Calculated properties

PBE0-D3(BJ)/SMD//B3LYP-D4 gives the aqueous cleavage of the Si-C bond of Si(OH)3-CH2NH2 (a cluster model of a low-k film, as made or after a plasma) by F⁻ (3 further explicit waters, etchant at 1 mol/L, associative path) (remark: this method missed its lab check; the change with temperature is unreliable) a log10 of the Eyring rate per bond in s⁻¹ (80 °C, 1 mol/L of etchant) of -5.3.
PBE0-D3(BJ)//ωB97X-D3(BJ) gives the electron-induced heterolytic cleavage SnBr2 → SnBr⁺ + Br⁻ in the gas phase (remark: not checked against measurements) a thermochemical threshold energy at 0 K of 7.22 eV.
r2SCAN+rVV10//rev-vdW-DF2 predicts that splitting of cyclo[CH(SiCl2)CHCHCHCH]* into cyclopentadienyl* and SiCl2* on C54-type TiSi2(111) with Si termination (remark: the same calculation in rev-vdW-DF2 missed its lab check) has an activation barrier from the adsorbed reactant of 0.42 eV.
r2SCAN+rVV10 gives wurtzite AlN with In on 8.33% of the cation sites and Lu on 8.33% of the cation sites (stress-free, one quasi-random Al40In4Lu4N48 cell) an effective coordination number of Al of 4.0, a mean bond length of Al of 1.902 Å, an effective coordination number of In of 4.0, a mean bond length of In of 2.124 Å, an effective coordination number of Lu of 4.0 and a mean bond length of Lu of 2.141 Å.
GGA-PBEsol predicts that Cl atom adsorption on the (0001) surface of Ru (ruthenium metal) in #194 (unreconstructed, with the B step (close-packed, with a triangular microfacet), on the vicinal (01-19) surface with terraces 10.5 Å wide on average, between A and B steps in turn, one Cl per 8.1 Å of step, with Cl at the step, in an hcp hollow, bonded to 1 Ru of the step's edge and 2 Ru of the terrace) (remark: not checked against measurements; on a coarse k-mesh; may be a saddle) has an energy above its best site at the step of 0.35 eV.
HSE gives HfO2:C (Pca2₁, C on 3.12% of cation sites) (stress-free, one quasi-random Hf31CO64 cell) (remark: not checked against measurements) a calculated band gap (counting any defect levels) of 5.6 eV.
GGA-PBEsol gives randomly placed Ge atoms on Si sites in CoSi2 in Fm-3m (5.8 per 100 lattice sites, or 9% of the Si sites) a typical distance from Ge to the nearest Ge of 3.76 Å, a typical distance from Ge to the nearest Co of 2.33 Å, a typical distance from Ge to the nearest Si of 2.67 Å, a typical distance from Co to the nearest Co of 3.73 Å, a typical distance from Co to the nearest Si of 2.29 Å and a typical distance from Si to the nearest Si of 2.64 Å.
r2SCAN+rVV10 gives a full inhibitor layer of phenol (bound by phenol + OH* → C6H5O* + H2O) on amorphous SiO2 with 4.1×10¹⁴ OH/cm² (1.45 nm² cell, 4.1 molecules per nm²) (remark: this method missed its lab check on layers' densities and losses; one patch of a glass that a learned potential made; the slab has a lower form; this layer may not form) a mean reaction energy per molecule of -0.08 eV and a reaction energy of putting back the most weakly held molecule of 0.23 eV.
r²SCAN gives the Σ41 (540)[001] symmetric tilt grain boundary in rock-salt TiN (remark: not checked against measurements; a lower structure may exist) a grain boundary energy of 1.792 J/m² and an excess volume per area of 0.28 Å.
HSE06 on r2SCAN+rVV10 geometries predicts that cubic zinc-blende GaN with 33.3% of the cations substituted by In (stress-free, one quasi-random Ga32In16N48 cell) (remark: not checked against measurements) has an energy relative to the wurtzite phase of 16.7 meV per formula unit.
r2SCAN+rVV10 gives the Ni_4 cluster on a 1T-HfS2 monolayer (lowest form found, unreacted with the surface) (remark: this method missed its lab check) a binding energy per atom against isolated adatoms (positive if bound) of -0.36 eV, an energy to detach one atom as an isolated adatom of -0.47 eV, an energy per atom relative to the bulk metal of 0.99 eV, a binding energy per atom against free atoms (positive if bound) of 3.86 eV and an energy to split into adsorbed clusters of 2 and 2 atoms of 0.19 eV.
rev-vdW-DF2 gives an ordered monolayer of C6H6O (R-OH → RO* + H*, R = phenyl, H* on a surface anion) on clean α-Al2O3(0001) surface (remark: not checked against measurements; a small difference, which magnifies errors) a reaction energy per added molecule (on going from 2.56 to 3.41 per nm², negative if favourable) of -2.2 eV and a reaction energy per added molecule (on going from 3.41 to 5.11 per nm², negative if favourable) of -1.4 eV.
r2SCAN with HSE06 band edges gives Rh on Ga's site in ZnInGaO4 in R3m a highest stable charge of 2 e and a lowest stable charge of -1 e.
r2SCAN+rVV10//rev-vdW-DF2 predicts that Ru(tmm)(CO)2 adsorbed on Ru/Si-terminated CsCl-type RuSi(110) (tmm: trimethylenemethane) (remark: the same calculation in rev-vdW-DF2 missed its lab check) has a formation energy (against Ru(s), CH4(g), H2O(g) and H2(g)) of 7.25 eV.
rev-vdW-DF2//r2SCAN+rVV10 predicts that the reaction Sn (second layer) + Si (top layer) → Sn (top layer) + Si (second layer) (direct exchange between the top two layers; the two bonded atoms swap places directly, with no adatom or vacancy to help) on Cl/Si(001)-(2×1) (2.36 nm² cell) (remark: not checked against measurements) has a reaction energy of -0.01 eV.
transition-state theory on optB88-vdW//r2SCAN+rVV10 predicts that tricarbonyl(trimethylenemethane)ruthenium adsorbed on a full inhibitor layer of acetic acid (bound by AcOH → C2H3O* + O* + ½ H2; 3.9 per nm²), less one molecule per cell, on clean molybdenum (110) surface (1.54 nm² cell, gas at 10 Pa) (remark: not checked against measurements; it binds more strongly between the inhibitors; rates may be too high at low temperature; with estimated vibrations) has a log10 of the equilibrium fractional coverage by the intact molecule, ignoring reactions (250 °C) of -8.8.